DFT results

| Compound | Symmetry | Case | Theory | Remark | Result |
|---|---|---|---|---|---|
| As$_{2}$Bi$_{2}$Sb$_{2}$Se$_{2}$Te$_{7}$ | - | 2D sheet | PBE | doubtful | valence band maximum below the vacuum level 5.02 eV |
| Hf$_{3}$N$_{4}$Zr | #221 | - | SevenNet-l3i5 (machine-learned potential) | - | cell volume per atom 11.8 Å^3/atom |
| GeNiPdSi | #11 | - | LDA | doubtful: it includes the strain energy of another functional's geometry | E$_{f}$ -0.52 eV atom⁻¹ |
| CuAuSn | I4/mmm | (001) surface, 12.8 Å film | PBEsol | - | E$_{vac}$ − E$_{F}$ 4.59 eV |